| compound | space group | theory | E_form [eV atom⁻¹] |
|---|---|---|---|
| RbGaGeBr₆ | P312 | PBEsol | -1.1 |